First-principles data

According to SevenNet-l3i5 (machine-learned potential), ordered Sr$_{0.25}$Ca$_{0.75}$O$_{3}$ (space group C2, monoclinic) has a lowest optical phonon frequency at Γ (imaginary shown as negative) of 86.11 cm-1.
At the DFT-PBEsol level, Ta5Rh (space group Cmmm) shows a lowest optical phonon frequency at Γ (imaginary shown as negative) of 99.35 cm-1.
At the MACE-MPA-0 (machine-learned potential) level, the Cr-W compound Cr$_{2}$W$_{5}$ (space group C2/m, monoclinic) shows a lowest optical phonon frequency at Γ (imaginary shown as negative) of 103.2 cm-1.
At the DFT-PBEsol level, the Ir-Ni-Cu-Al compound IrNi$_{2}$Cu$_{2}$Al$_{5}$ (space group P4mm, tetragonal) shows a lowest optical phonon frequency at Γ (imaginary shown as negative) of 75.70 cm-1.
At the PET-OMat-S (machine-learned potential) level, the platinum ruthenium nickel germanide PtRu$_{2}$NiGe$_{4}$ (space group Pm, monoclinic) shows a lowest optical phonon frequency at Γ (imaginary shown as negative) of 81.75 cm-1.
At the PET-OMat-S (machine-learned potential) level, the Ag-Tl compound AgTl$_{5}$ (space group I4/mcm, tetragonal) shows a lowest optical phonon frequency at Γ (imaginary shown as negative) of 18.50 cm-1.
At the PET-MAD-S 1.6 (machine-learned potential) level, the lithium copper bismuth sulfide Li$_{2}$CuBiS$_{4}$ (space group Pc, monoclinic) shows a lowest optical phonon frequency at Γ (imaginary shown as negative) of 43.58 cm-1.
According to PET-OMAD-S (machine-learned potential), BeCd$_{3}$S$_{2}$Se$_{2}$ (space group R3m, rhombohedral) has a lowest optical phonon frequency at Γ (imaginary shown as negative) of 28.56 cm-1.
At the MACE-MPA-0 (machine-learned potential) level, the magnesium mercury zinc sulfide Mg$_{2}$Hg$_{2}$Zn$_{3}$S$_{7}$ (space group Cm, monoclinic) shows a lowest optical phonon frequency at Γ (imaginary shown as negative) of 25.43 cm-1.
According to SG4, Hf4Mo (space group R-3m) has a lowest optical phonon frequency at Γ (imaginary shown as negative) of 73.54 cm-1.
According to DFT-HSE06, the Pd-Pb compound Pd$_{7}$Pb (space group Fm-3m, cubic) has a lowest optical phonon frequency at Γ (imaginary shown as negative) of 74.72 cm-1.
At the MACE-MPA-0 (machine-learned potential) level, CaP2GeO6 (space group R-3) (remark: doubtful: it relaxed to a cell whose proportions differ from the given one's by over 8%) shows a lowest optical phonon frequency at Γ (imaginary shown as negative) of -159.4 cm-1.
According to PET-OMAD-S (machine-learned potential), the niobium molybdenum gallium germanide Nb$_{3}$Mo$_{3}$GaGe (space group R3, rhombohedral) has a lowest optical phonon frequency at Γ (imaginary shown as negative) of 125.1 cm-1.
At the PET-MAD-S 1.6 (machine-learned potential) level, ordered Hg$_{0.25}$Mg$_{0.75}$S$_{0.75}$Te$_{0.25}$ (space group R3m, rhombohedral) shows a lowest optical phonon frequency at Γ (imaginary shown as negative) of 30.31 cm-1.
At the PET-OMat-S (machine-learned potential) level, the zirconium cobalt platinum germanide Zr$_{4}$CoPt$_{3}$Ge$_{4}$ (space group Pm, monoclinic) shows a lowest optical phonon frequency at Γ (imaginary shown as negative) of 72.78 cm-1.
At the DFT-PBEsol level, the Pt-Ga-Sn compound Pt$_{2}$GaSn (space group Fdd2, orthorhombic) shows a lowest optical phonon frequency at Γ (imaginary shown as negative) of 43.08 cm-1.
According to DFT-PBEsol, Cd$_{2}$Se$_{2}$TeZn (space group P3m1, trigonal) has a lowest optical phonon frequency at Γ (imaginary shown as negative) of 29.02 cm-1, an onset of the high-absorption region (α ≥ 10/μm) of 2.215 eV, a reflectivity R(λ = 589 nm) of 28.36 %, a 589 nm refractive index of 3.227, an extinction coefficient at 589 nm of 0.386 and a 193 nm refractive index of 1.958.
According to PET-OMat-S (machine-learned potential), TiRh5Ni2 (space group I4/mmm) has a lowest optical phonon frequency at Γ (imaginary shown as negative) of 114.6 cm-1.
According to MACE-MPA-0 (machine-learned potential), the Ni-Au-Cu-Sn compound Ni$_{2}$AuCuSn$_{4}$ (space group P-3m1, trigonal) has a lowest optical phonon frequency at Γ (imaginary shown as negative) of 57.96 cm-1.
According to MACE-MPA-0 (machine-learned potential), IrCoNiSi6 (space group Imm2) has a lowest optical phonon frequency at Γ (imaginary shown as negative) of 93.46 cm-1.
According to DFT-PBEsol, the Cu-Hg-Al compound Cu$_{5}$Hg$_{2}$Al (space group I4/mmm, tetragonal) has a lowest optical phonon frequency at Γ (imaginary shown as negative) of -46.90 cm-1.
At the DFT-PBEsol level, ordered K$_{0.5}$Li$_{0.5}$NbSe$_{3}$ (space group R3, rhombohedral) shows a lowest optical phonon frequency at Γ (imaginary shown as negative) of 37.46 cm-1.
According to PET-MAD-S 1.6 (machine-learned potential), zeta-N$_{3}$Ti$_{4}$ has a lowest optical phonon frequency at Γ (imaginary shown as negative) of 125.3 cm-1.
At the DFT-PBEsol level, Ag3Ga2 (space group C2/m) shows a lowest optical phonon frequency at Γ (imaginary shown as negative) of -57.40 cm-1.